Crystal	System	Functional	Ionization energy [eV]
tungsten(IV) sulfide	2D slab, in-plane εxx = εyy = +4%	r2SCAN meta-GGA	5.65
diantimony tritelluride	2D slab, ε = +1.6% along the shortest lattice translation, zero transverse strain	HSE06@PBE	5.25